First-principles data

At the revPBE level, MgSiO3 [C2/m] (remark: doubtful: it includes the strain energy of another functional's geometry) shows an energy of formation of -2.47 eV/atom. As measured, MgSiO3 (enstatite, Pbca) has a formation enthalpy of -1550 kJ/mol, or -3.2129 eV/atom (298 K).
At the GGA-PBEsol level, a (110)-oriented SrPd2BiP surface [I4mm] (8.9 Å thick film) (remark: doubtful: the cells may differ in a second way, such as a distortion that only some of them made, so their differences needn't come from the stated change) shows a surface energy of 0.68 J/m2.
According to DFT-LDA, a nanosheet of InS [P63/mmc] (2 layers thick) has an electron affinity of 4.92 eV.
At the DFT-LDA level, ordered In0.375Al0.5Ga0.125As [Amm2] shows a volume of 24.0 Å³/atom.
According to GGA-PBE, Ga4Al2N4SbP [Cm] (remark: doubtful: the cell and its end members may not have kept one structure) has an energy of mixing from Ga2AlN2P and Ga2AlN2Sb in the Cm structure of 28.86 meV/atom.
According to RPBE, the point defect Te_Cl in a sheet of PbCl2 (12.5% Te-doped) has a net spin moment of the cell of 1 μB and a largest spin moment on one atom of 0.635 μB.
At the GGA-PBEsol level, the point defect Ga_Si (next to 4 Si) in ordered Sn0.125Si0.875 [P-43m] (1 of 28 replaced) shows a theoretical gap between filled and empty levels of 0.000 eV.
At the GGA-PBEsol level, a (100)-oriented ordered W0.5Mo0.5N surface [Imm2] (5.7 Å thick film) shows a mean distance to the nearest neighbour of 2.074 Å, a distance between the film's outermost nuclei of 4.109 Å and a shortest distance between two atoms of 2.037 Å.